First-principles data

crystal	space group	functional	magnetic moment [μB per atom]
Ca2Hg3Zn2F10	P-1	DFT (r2SCAN)	0.00